RPBE ΔSCF on r2SCAN+rVV10 geometries run on bare Rh(111), C atom (bonded to 3 H and N; one of 8 alike) of intact adsorbed Hf(NMe2)4, coverage 1.01 per nm² (remark: not checked against measurements) finished: core-level C 1s binding-energy shift (relative to C bonded to 3 H and N in gaseous Hf(NMe2)4, a mean over 8 such atoms, after adding the adsorbate-free surface's work function) = -0.53 eV
rev-vdW-DF2//r2SCAN+rVV10 run on amorphous Si2N2O slab with 1.7 NH2, 3.4 OH and 3.4 NH per square nanometre, after adsorbing 5.1 HCl per square nanometre, removal of one surface atom as SiCl4(g), 1.18 nm² cell (remark: not checked against measurements; a rebuilt layer, which a real surface needn't reach; an upper bound; one patch of a glass that a learned potential made; the starting surface has a lower form) finished: removal energy (at the easiest site found, with any ligands taken from the surface) = 7.42 eV
GGA-PBEsol run on (101) surface of α-cristobalite SiO2 with 4.9 Q³ silanols/nm², band of the antisymmetric deformation of CH3 bonded to N (12 modes per cell) at the reacting site before the step O-Mo(NMe2)3* → O-MoH(NMe2)2* + MeN=CH2 (earlier: Mo(NMe2)4 binds at O-H and loses NMe2 as HNMe2), 1.6 nm² cell (remark: not checked against measurements) finished: infrared intensity (per cell, field normal to the surface) = 30 km/mol
HISS run on Cu_Ga near the a-Al2O3/a-InGaZnO4 interface, 1.9 Å into the amorphous InGaZnO4 from interface 1 (remark: one site in one model; a metastable level in HSE06; includes a wider rearrangement of the stack; its depth differs with its charge) finished: transition level above valence band of amorphous InGaZnO4 (+1/0) = 2.01 eV